Calculated properties

| formula | space group | theory | remark | excess enthalpy over a mechanical mixture of R-3c LiSr3SbO6 and R-3c LiSr3AsO6 [meV atom⁻¹] |
|---|---|---|---|---|
| Li2Sr6SbAsO12 | R-3 | DFT (r2SCAN) | doubtful: it includes the strain energy of another functional's geometry | 1.702 |